{"formula": "Al(CH3)2F on Al-terminated Al3Ti(110)", "xc": "rev-vdW-DF2", "remark": "this method missed its lab check on binding energies; some starts fell apart, so it may be short-lived", "free energy of adsorption with harmonic vibrational contributions at 200 °C and 10 Pa [eV]": 0.00, "free energy of adsorption with harmonic vibrational contributions at 300 °C and 10 Pa [eV]": 0.27, "free energy of adsorption with harmonic vibrational contributions at 400 °C and 10 Pa [eV]": 0.54}
{"formula": "hydroxylated monoclinic ZrO2 (-111) facet with 4.5 μ-OH groups per nm²", "case": "Zr atom (in C5H6OZr; bonded to O and 5 C, and to 3 O of the surface) of the adsorbed product of the step (O)2Zr(C5H5)(NMe2)* + H2O → (O)2Zr(C5H5)(OH)* + HNMe2 (earlier: ZrCp(NMe2)3 binds at O-H and loses NMe2 as HNMe2, then the grafted group loses NMe2 as HNMe2 to another O-H), areal coverage of 0.75 per square nanometer", "xc": "r²SCAN ΔSCF on r²SCAN+rVV10 geometries", "remark": "its lab check passed, but had no case like this; its calibration, in a metal, may not carry over; the product may have lower forms; less sure for a transition metal in a compound", "Zr 3d5/2 BE (vs. E_vac of the adsorbate-free surface, one-point calibration to experiment) [eV]": 185.85}